## a-InGaZnO₄ obtained at a quenching rate of 3 K ps⁻¹, In atom (neighbours O at 2.08, 2.08, 2.15 and 2.20 Å; H at 1.82 Å; nearest metal In at 3.17 Å; 1.82 Å from the defect) at interstitial H (charge -1; as H on metal; nearest metals In at 1.8 Å, Ga at 2.7 Å, Zn at 2.9 Å, Ga at 2.9 Å and In at 2.9 Å)
HSE06 on r2SCAN geometries results
remark: such values missed their lab check, which had only other elements; a learned potential made the glass; usually not the lowest form at this charge; includes a lasting rearrangement of the glass
QCC C_Q for In-115: 236 MHz
EFG tensor asymmetry: 0.85

## Au (space group Fm3̄m), pure shear stress on the (111) plane in the [112̄] direction
r²SCAN results
remark: this method missed its lab check; so low a stress is rough, and there may be a later peak
ideal shear strength τ_max (first peak of true stress vs. strain): 0.54 GPa
ratio of ideal shear strength to shear modulus: 0.043

## aqueous cleavage of the Si-N bond of Si(NHSiH3)2(OH)-NHSiH3 (a cluster model of silicon nitride) by NH2OH (by its O), extra explicit waters: 3, etchant: 1 M, mechanism: associative, path: alternative to the lowest found
r2SCAN-D4/SMD//B3LYP-D4 results
remark: this method missed its lab check; ωB97M-V's Si-N barriers are far below those from measured etch rates
Gibbs energy of activation at 25 °C taken as the largest increase from the reactants or any preceding minimum: 55.3 kJ mol⁻¹

## isolated system of one neutral potassium atom and one neutral cadmium atom, lowest state found, impact parameter b = 0, vs. Ecm
scalar-relativistic PBE0 results
remark: not checked against measurements
closest-approach distance at 1 eV: 2.580 Å
closest-approach distance at 3 eV: 2.192 Å
closest-approach distance at 10 eV: 1.747 Å
closest-approach distance at 30 eV: 1.409 Å
closest-approach distance at 100 eV: 1.080 Å
closest-approach distance at 300 eV: 0.822 Å

## a-SiO₂ with an OH site density of 4.1 sites/nm², reaction O-[C4H12NSi]* + Ta(NMe2)5 → O-Ta(NMe2)4* + [C4H12NSi]NMe2 (Ta(NMe2)5 = pentakis(dimethylamido)tantalum) at a full inhibitor layer of bis(dimethylamino)dimethylsilane (bound by SiMe2(NMe2)2 + H* → SiC4H12N* + C2H7N; 2.1 per nm²), cell footprint 1.45 nm², gas pressure set to 10 Pa
transition-state theory on rev-vdW-DF2//r2SCAN+rVV10 results
remark: not checked against measurements; a higher saddle may lie on the way; an unconfirmed saddle; one patch of a glass that a learned potential made; the slab has a lower form; with estimated vibrations
log10(net TOF / s⁻¹) at 150 °C, without competing reactions: -39.7
log10(net TOF / s⁻¹) at 250 °C, without competing reactions: -33.2
log10(net TOF / s⁻¹) at 350 °C, without competing reactions: -28.8

## (0001) face of β-Si₃N₄ bearing 6.0 NH₂ and 6.0 NH per 100 Å², reaction N-SiH2(NEt2)* + N → N-SiH2(NEtCHMe)* + NH (hydrogen abstraction by a radical; following N-H* + SiH2(NEt2)2 → N-SiH2(NEt2)* + HNEt2; the grafted Si is bonded to one NH of the surface), cell area 1.50 nm²
r2SCAN+rVV10 results
remark: not checked against measurements
forward barrier from the adsorbed state: 0.38 eV
energy of the transition state with respect to the infinitely separated reactants: 0.36 eV
reverse activation barrier Ea,r with respect to the adsorbed products: 0.21 eV
overall Ea (max. rise from any state to a later state, incl. desorption): 0.38 eV

## a (111) superlattice of rock-salt MgO and BeO, 2 and 1 cation planes in turn, stress-free, space group Pc, pseudocubic axes a ≤ b ≤ c
LDA results
remark: the same calculation in r2SCAN+rVV10 missed its lab check; the rock-salt cell is probably only metastable; the rock-salt cell is far from its ideal form; functionals give different space groups
soft-mode frequency along the a axis: 416 cm^-1
soft phonon frequency for polarization along b: 416 cm^-1
soft-mode wavenumber along c: 301 cm^-1
fraction of the a-axis ionic permittivity due to the soft mode: 0.21
proportion of the ionic dielectric response along b arising from the soft phonon: 0.21
proportion of the ionic dielectric response along c arising from the soft phonon: 0.11

## bare Rh(111) slab, Ta atom (in C8H24N4Ta; bonded to 4 N, and to Rh of the surface) of reacted Ta(NMe2)5 (split into C8H24N4Ta (on Rh) and C2H6N (on Rh)), surface concentration Γ = 1.01 nm⁻²
r2SCAN ΔSCF on r2SCAN+rVV10 geometries results
remark: not checked against measurements; other products may be lower; less sure for a transition metal in a compound
core-level Ta 4f7/2 binding-energy shift (relative to Ta bonded to 5 N in gaseous Ta(NMe2)5, after adding the adsorbate-free surface's work function): -0.15 eV
initial-state part of the Ta 4f7/2 shift (relative to Ta bonded to 5 N in gaseous Ta(NMe2)5, after adding the adsorbate-free surface's work function): 2.24 eV
final-state (screening) part of the Ta 4f7/2 shift (relative to Ta bonded to 5 N in gaseous Ta(NMe2)5, after adding the adsorbate-free surface's work function): -2.39 eV

## gas-phase reaction [BCl2(OtBu)]2 → 2 BCl2(OtBu)
ωB97M(2)//PBE0-D3(BJ) results
remark: not checked against measurements
enthalpy of dissociation at 298 K: 48.2 kJ mol⁻¹

## ZrC (space group Fm3̄m), Ru interstitial migration
r²SCAN results
QTAIM charge of Ru in the ground-state configuration: 0.09 e
magnetic moment of Ru in the lowest-energy state: 0.0 μB
relaxation volume Ω_rel of the lowest-energy state: 23.8 Å³
shortest Ru-C distance in the lowest-energy state: 1.96 Å
shortest Ru-Zr distance in the lowest-energy state: 2.17 Å

## reactant-complex minimum on the gas-phase potential energy surface for MoOCl₄ + C₆H₅OH → MoO(OC₆H₅)Cl₃ + HCl, singlet; second reactant: a molecular model of a phenolic hydroxyl; surface modeled: an oxidised carbon mask, or a resist
ωB97X-D3(BJ) results
ΔS with respect to the free reactants at 298 K and 1 bar: -159.3 J/(mol K)
net Hirshfeld charge on the first reactant moiety: -0.11 e

## rutile SnO2 (space group P42/mnm), Ga on Sn's site, charge -1, atom: O with 1 Ga at 2.01 Å and 2 Sn at 2.03 to 2.05 Å, 2.0 Å from the defect
HSE06 ΔSCF on r2SCAN geometries results
remark: such values missed their lab check
ΔBE(O 1s) vs. defect-free bulk: -0.77 eV

## isolated system of one neutral molybdenum atom and one neutral palladium atom, lowest state found, referenced to the free atoms
scalar-relativistic LDA results
remark: not checked against measurements
pair potential V(r) at r = 1.3 Å: 42.66 eV
pair potential V(r) at r = 1.4 Å: 25.15 eV
pair potential V(r) at r = 1.5 Å: 14.34 eV
pair potential V(r) at r = 1.6 Å: 7.739 eV
pair potential V(r) at r = 1.8 Å: 0.718 eV
pair potential V(r) at r = 2 Å: -1.968 eV

## Al(CH₃)₃* + WF₆* → Al(CH₃)₃F* + WF₅* on W(110)
harmonic transition-state theory on rev-vdW-DF2 results
remark: this method missed its lab check on barriers; a pose with a barely broken bond is lower; no saddle, as the path falls straight to the products; further bonds break past the saddle
log10 of the reverse rate constant in s⁻¹ at 300 °C, per site at unit coverages: -1.7

## aqueous SiF₃-GeH₃ + OH⁻ reaction (Si–Ge cleavage, SiGe cluster model), 3 additional explicit water molecules, 1 M etchant, associative mechanism
ωB97M-V/SMD//B3LYP-D4 results
remark: this method missed its lab check; no saddle was found, so a constrained structure stands in for it
relative Gibbs energy of TS1 (Si-O formation, 25 °C, separated reactants taken as zero): 42.0 kJ mol⁻¹
G(TS4) − G(separated reactants) for Si–O bond formation at 25 °C: -31.0 kJ mol⁻¹

## Cu₂O(100) surface bearing 5.6 bridging OH groups per nm², representing the native oxide of copper, reaction O-H* + MoCl5 → O-MoCl4* + HCl at a full inhibitor layer of butanethiol (bound by BuSH + OH* → C4H9S* + H2O; 5.6 per nm²), less one molecule per cell,, surface cell area 1.43 nm²
HSE06-D3(BJ)//r2SCAN+rVV10 results
remark: not checked against measurements; its electronic state is in doubt
apparent activation energy relative to the separated reactants: -0.38 eV
activation energy Ea referenced to the adsorbed state: 1.24 eV
ETS(inhibited) − ETS(uninhibited), each at its best site: 1.63 eV
ΔE_rxn (separated reactants → adsorbed products): -0.69 eV

## a-In–Ga–Zn–O with cation ratio In:Ga:Zn = 3:1:1, O atom (bonded to 2 In and 1 Zn; 3.83 Å from the defect) at an O vacancy (charge +2; the missing O was bonded to 4 In; nearest metals In at 2.4 Å, Ga at 2.4 Å, In at 2.6 Å, In at 2.7 Å and In at 2.7 Å)
r²SCAN results
remark: not checked against measurements; a learned potential made the glass; the structure isn't a minimum in HSE06; without the cell's charged background, about 0.2 eV higher per unit of positive charge; with the core hole its sign may differ
O 1s binding energy shift in the initial-state approximation, relative to the O mean in the pristine film: -0.09 eV
O 1s BE shift (initial state only, same atom, defective minus pristine): 0.28 eV

## bare C54-phase TiSi₂(001), surface Ti atom (bonded to H and 8 Si, and to Si of the adsorbate; 0.1 Å below the adsorbate-free surface's top heavy atom; one of 2 alike) beside reacted Si2H6 (split into 2 × SiH3 (on Si and Ti)), surface concentration Γ = 0.64 nm⁻²
r2SCAN ΔSCF on r2SCAN+rVV10 geometries results
remark: its lab check passed, but had no case like this; the thin slab distorts; the surface is metastable, as it has a lower form; other products may be lower
Ti 2p3/2 binding energy shift relative to the substrate peak: 0.28 eV
initial-state contribution to the Ti 2p3/2 core-level shift relative to the substrate peak: 0.51 eV
final-state (screening) contribution to the Ti 2p3/2 binding energy shift from the substrate line: -0.23 eV

## dissociative electron attachment to gas-phase SiHBr₃ yielding SiBr₃⁻ + H
r2SCAN-D4//ωB97X-D3(BJ) results
remark: not checked against measurements
thermochemical threshold at 0 K: 0.61 eV

## the aqueous half-reaction [CoF2(H2O)4]⁺ + e⁻ ⇌ [CoF2(H2O)4]
r2SCAN-D4/SMD//B3LYP-D4 with no outer waters and a literature proton hydration energy results
remark: the same calculation in ωB97M-V/SMD missed its lab check; the method's mean absolute error on like measurements is 0.26 V
E⁰ vs. standard hydrogen electrode: 1.00 V

## amorphous WO3 with 4.1 OH per nm² (a model of tungsten's native oxide), reaction O-H* + HfCl4 → O-HfCl3* + HCl at a full inhibitor layer of acetic acid (bound by AcOH + OH* → C2H3O2* + H2O; 3.4 per nm²), less one molecule per cell,, 1.46 nm² cell
optB88-vdW//r2SCAN+rVV10 results
remark: not checked against measurements; a structure isn't fully relaxed; one patch of a glass that a learned potential made
activation energy Ea referenced to the adsorbed state: 0.86 eV

## amorphous In-Ga-Zn oxide (In:Ga:Zn = 1:2:1), O atom (bonded to 1 In, 2 Ga and 1 Zn; 2.86 Å from the defect) at interstitial H (charge -1; as a hydroxyl; nearest metals Ga at 2.5 Å, Ga at 2.6 Å, Zn at 2.6 Å, In at 2.8 Å and Ga at 2.8 Å)
HSE06 on r2SCAN geometries results
remark: such values missed their lab check; a learned potential made the glass; it may ionize in a larger cell; metals trap two of the electrons, and in HSE06 such forms are almost never as stable as charge +1
oxygen-17 quadrupolar coupling C_Q: 1.74 MHz

## cleavage of the Si–N bond of the silicon nitride cluster model Si(NH₂)₃-NHSi(OH)₃ by H₃PO₄ in aqueous solution, extra explicit waters: 3, etchant: 1 M, mechanism: associative, path: alternative to the lowest found
r2SCAN-D4/SMD//B3LYP-D4 results
remark: this method missed its lab check; ωB97M-V's Si-N barriers are far below those from measured etch rates
Gibbs energy of activation at 25 °C taken as the largest increase from the reactants or any preceding minimum: 45.9 kJ mol⁻¹

## amorphous Al₂O₃ sandwiched between TiN(001) electrodes with 5.2 additional O atoms/nm², O atom (bonded to 3 Al at 1.77 to 1.92 Å; 2.7 Å from the defect's centre; 3.8 Å into the amorphous Al2O3 from the electrode's outer plane) at H on O's site (1.8 Å into the amorphous Al2O3 from the electrode's outer plane) in a stack
PBEsol ΔSCF on r2SCAN geometries results
remark: atoms' shifts narrowly missed their lab check; one small model of the interface; the stack has a lower, rebuilt form
ΔBE (O 1s, same atom, with defect minus without): 0.10 eV
O 1s binding-energy shift excluding final-state screening, vs. the same atom with no defect: 0.14 eV
final-state contribution to the O 1s core-level shift relative to the same atom without the defect: -0.04 eV